First-principles data

r2SCAN meta-GGA gives an O atom (bonded to 2 In and 1 Ga; 2.65 Å from the defect) at interstitial H (charge -1; as H on metal; nearest metals Ga at 1.7 Å, In at 2.1 Å, In at 2.1 Å, In at 2.9 Å and Ga at 3.2 Å) in a-InGaZnO (In:Ga:Zn = 3:2:1) (remark: not checked against measurements; a learned potential made the glass; usually not the lowest form at this charge; without the cell's charged background, about 0.2 eV higher per unit of positive charge; with the core hole its sign may differ) an initial-state O 1s core-level binding energy shift relative to the O average in the defect-free film of 0.19 eV and an initial-state O 1s core-level shift (CLS) from the same atom's binding energy in the pristine structure of -0.08 eV. r2SCAN meta-GGA gives an O atom (bonded to 4 Zn; 3.17 Å from the defect) at an O vacancy holding one H (charge +1; as H on metal; the missing O was bonded to 4 Zn; nearest metals Zn at 1.6 Å, Zn at 2.0 Å, Zn at 2.1 Å, Zn at 2.9 Å and Zn at 3.5 Å) in amorphous gallium zinc oxide with an atomic Ga:Zn ratio of 1:5 (remark: not checked against measurements; a learned potential made the glass; without the cell's charged background, about 0.2 eV higher per unit of positive charge; with the core hole its sign may differ) an initial-state O 1s core-level binding energy shift relative to the O average in the defect-free film of 0.30 eV and an initial-state O 1s core-level shift (CLS) from the same atom's binding energy in the pristine structure of 0.03 eV. r2SCAN meta-GGA predicts that an O atom (bonded to 1 In and 3 Zn; 2.76 Å from the defect) at interstitial H (charge -1; as H on metal; nearest metals In at 1.8 Å, Zn at 2.5 Å, Zn at 2.6 Å, Zn at 2.7 Å and Zn at 3.2 Å) in amorphous indium zinc oxide with an atomic In:Zn ratio of 1:3 (remark: not checked against measurements; a learned potential made the glass; usually not the lowest form at this charge; without the cell's charged background, about 0.2 eV higher per unit of positive charge; with the core hole its sign may differ) has an initial-state O 1s core-level binding energy shift relative to the O average in the defect-free film of 0.05 eV and an initial-state O 1s core-level shift (CLS) from the same atom's binding energy in the pristine structure of -0.44 eV. r2SCAN meta-GGA predicts that an O atom (neighbours Ga at 1.92 Å (which has 4 O), In at 2.24 Å (5 O), In at 2.24 Å (6 O), In at 2.27 Å (6 O); 1.68 Å from the defect) at an O vacancy with one H 3.7 Å away (charge +1; as H on metal; the missing O was bonded to 3 In and 2 Zn; the metals nearest to the vacant site are Zn at 2.2 Å, In at 2.2 Å, In at 2.3 Å, In at 2.5 Å and Zn at 2.5 Å) in a-InGaZnO (In:Ga:Zn = 2:1:3) (remark: not checked against measurements; a learned potential made the glass; without the cell's charged background, about 0.2 eV higher per unit of positive charge; with the core hole its sign may differ) has an initial-state O 1s core-level binding energy shift relative to the O average in the defect-free film of 0.18 eV and an initial-state O 1s core-level shift (CLS) from the same atom's binding energy in the pristine structure of 0.40 eV. PBEsol on HSE06 geometries gives the model's only O atom bonded to two Hf, one Ga and one Zn in the amorphous HfO2 in a stack of amorphous InGaZnO<sub>4</sub> with an amorphous HfO<sub>2</sub> overlayer (remark: atoms' shifts narrowly missed their lab check; one small model of the interface) an O 1s binding energy shift in the initial-state approximation, relative to the average binding energy in the interior of the amorphous HfO<sub>2</sub> of 0.42 eV. r2SCAN meta-GGA predicts that an O atom (bonded to 2 In and 1 Ga; 3.17 Å from the defect) at an O vacancy holding one H (charge +1; as H on metal; the missing O was bonded to 1 In and 2 Ga; nearest metals Ga at 1.6 Å, In at 2.2 Å, Ga at 2.8 Å, In at 3.4 Å and Ga at 3.6 Å) in amorphous indium gallium oxide with an atomic In:Ga ratio of 1:1 (remark: not checked against measurements; a learned potential made the glass; includes a lasting rearrangement of the glass; without the cell's charged background, about 0.2 eV higher per unit of positive charge; with the core hole its sign may differ) has an initial-state O 1s core-level binding energy shift relative to the O average in the defect-free film of 0.46 eV and an initial-state O 1s core-level shift (CLS) from the same atom's binding energy in the pristine structure of 0.22 eV. r2SCAN meta-GGA predicts that an O atom (bonded to 3 Ga; 2.99 Å from the defect) at an O vacancy (charge 0; the missing O was bonded to 1 In and 2 Ga; nearest metals Ga at 1.7 Å, In at 1.8 Å, Ga at 2.4 Å, Ga at 3.4 Å and Ga at 3.4 Å) in amorphous indium gallium oxide with an atomic In:Ga ratio of 1:2 (remark: not checked against measurements; a learned potential made the glass; it may ionize in a larger cell; with the core hole its sign may differ) has an initial-state O 1s core-level binding energy shift relative to the O average in the defect-free film of -0.32 eV and an initial-state O 1s core-level shift (CLS) from the same atom's binding energy in the pristine structure of -0.33 eV. r2SCAN meta-GGA predicts that an O atom (bonded to 1 Ga and 3 Zn; 2.67 Å from the defect) at an O vacancy holding one H (charge -1; as H on metal; the missing O was bonded to 4 Zn; nearest metals Zn at 1.8 Å, Zn at 1.8 Å, Zn at 2.0 Å, Zn at 2.2 Å and Ga at 3.1 Å) in amorphous gallium zinc oxide with an atomic Ga:Zn ratio of 1:2 (remark: not checked against measurements; a learned potential made the glass; it may ionize in a larger cell; metals trap two of the electrons, and in HSE06 such forms are almost never as stable as charge +1; without the cell's charged background, about 0.2 eV higher per unit of positive charge; with the core hole its sign may differ) has an initial-state O 1s core-level binding energy shift relative to the O average in the defect-free film of 0.38 eV and an initial-state O 1s core-level shift (CLS) from the same atom's binding energy in the pristine structure of -0.08 eV.